According to r2SCAN+rVV10, the reaction [C6H6N]* + Si2Cl6 → Cl* + [C6H6N]Si(SiCl3)Cl2 at a full inhibitor layer of aniline (bound by aniline → C6H6N* + ½ H2; 4.5 per nm²) on bare TiN(100) surface (surface cell area 1.78 nm²) has a reacting Si-N distance at the transition state of 2.56 Å, a reacting Cl-Ti distance at the transition state of 3.14 Å and a reacting Si-Cl distance at the transition state of 2.12 Å.